Calculated properties

[mTASK] Ag2I3O11V (Pbca, #61), structure from r2SCAN with the rVV10 vdW correction: theoretical electronic band gap = 1.08 eV
[revPBE+D3] Al2Mg3O12Si3 (Ia-3d, #230): theoretical electronic band gap = 5.24 eV [experimental value: band gap 8.7 eV (pyrope, 300 K, normal-incidence specular reflectance)]